DFT results

tetragonal Pb₄SnSe₃Te₂ (I4mm), +2% biaxial strain in the (001) plane, other dimensions held by GGA-PBEsol → energy relative to the unstrained cell 9.545 meV/atom, mean in-plane stress, positive in tension 2.425 GPa
rhombohedral In₃Ga₄Sb₃As₄ (R3m), -1% biaxial strain in the (10-10) plane by r²SCAN → energy relative to the unstrained cell 2.071 meV/atom, mean in-plane stress, positive in tension -1.171 GPa
rhombohedral CdHg₂S₂Se (R3m), -2.25% biaxial strain in the (0001) plane, other dimensions held by Stillinger-Weber (force field) → energy relative to the unstrained cell 12.46 meV/atom, mean in-plane stress, positive in tension -3.556 GPa
hexagonal PtNi₇ (P6̄m2), -2.4% biaxial strain in the (0001) plane by MEAM (force field) → energy relative to the unstrained cell 18.98 meV/atom, mean in-plane stress, positive in tension -11.76 GPa